| Formula | Symmetry | Case | Method | Average nearest-neighbor distance ⟨dNN⟩ [Å] | Slab thickness d between the centres of the outermost atoms [Å] | Smallest interatomic separation [Å] |
|---|---|---|---|---|---|---|
| orthorhombic InB2P3(1 0 0) surface | Imm2 | d_slab = 5.1 Å | DFT-PBEsol | 2.044 | 4.151 | 1.924 |